crystal, space group, case, method, remark, result
hexagonal ScAlB₄, P6/mmm, superlattice with 2/2 periodicity, DFT-r2SCAN, -, intrinsic resistivity at 300 K 8.7 μΩ cm
wurtzite beryllium sulfide, -, -, HSEsol, without LO-TO splitting, highest phonon wavenumber at q = 0 (without LO–TO splitting) 626 1/cm
rhombohedral ZnIn₂SiO₆, R3, -, DFT-PBEsol, -, harmonic mean of the directional hole effective masses 2.089 m₀; shear modulus (VRH average) 62.27 GPa; polycrystalline Young's modulus (Hill) 162.4 GPa; c11 304.9 GPa; c12 143.7 GPa
RaMgPH, P3m1, -, DFT-PBEsol, -, harmonic mean of the directional hole effective masses 0.668 m₀; shear modulus (VRH average) 27.07 GPa; polycrystalline Young's modulus (Hill) 67.17 GPa; c11 98.60 GPa; c12 41.30 GPa
rhombohedral CdIn₄As₄Se, R3m, -, PET-MAD-S 1.6 (machine-learned potential), -, shear modulus (VRH average) 21.66 GPa; polycrystalline Young's modulus (Hill) 57.27 GPa; c11 88.36 GPa; c12 38.75 GPa; c13 33.46 GPa; c33 94.93 GPa
tetragonal HfTiNbCu, P4mm, -, DFT-PBEsol, -, product of resistivity and electron mean free path in the ab plane 6.652 10⁻¹⁶ Ω m²; ρ_0 × λ (∥ c) 11.46 10⁻¹⁶ Ω m²
orthorhombic Sr₂MnO₃, Immm, +0.5% [010] uniaxial strain, DFT-r2SCAN, without LO-TO splitting, highest phonon wavenumber at q = 0 (without LO–TO splitting) 520 1/cm
tetragonal Cs₂K₂AuCl₃, P4/mmm, -, DFT (LDA), -, v_L (polycrystal) 2.784 km s⁻¹; S-wave velocity of the polycrystalline material 1.439 km s⁻¹; Debye temperature from elastic constants 146.7 K